DFT results

formula  symmetry  case  functional  remark  result
Ni5B2  C2/c  -  r2SCAN meta-GGA  -  magnetic moment per atom 0.00 Bohr magnetons per atom
RbKPt4  F-43m  -  r²SCAN+rVV10  -  mean atomic volume 19.6 Å3/atom
GaCd2BiO6  R3  gap: HSE06, wavelength: 589, thickness: 500  r²SCAN with independent particles and HSE06's gap  -  spread in the absorption edge across light polarizations 0.26 eV; linear absorption coefficient at a wavelength of 589 nm 0.42 per μm; photovoltaic efficiency limit for an absorber thickness of 500 nm 15.9 %; IPA optical dielectric constant 4.76
NiBaPoO6(0001) surface  P312  no spin  r²SCAN+rVV10  -  valence band maximum below the vacuum level 3.95 eV
Be5CN2  I-4m2  -  r2SCAN meta-GGA  -  density ρ 2.59 g/cc; energy above the lowest-energy combination of other phases 110 meV/atom; cohesive energy 5.28 eV/atom
Bi2NiSm  P2_1/m  -  r2SCAN meta-GGA  4f moments left out  magnetic moment per atom 0.00 Bohr magnetons per atom
C5H3O4  P2_1/c  -  r2SCAN meta-GGA  -  density ρ 1.57 g/cc; energy above the lowest-energy combination of other phases 90 meV/atom; cohesive energy 5.43 eV/atom
MgCsH3  R-3m  -  HSE06 hybrid DFT  -  calculated direct band gap 4.27 eV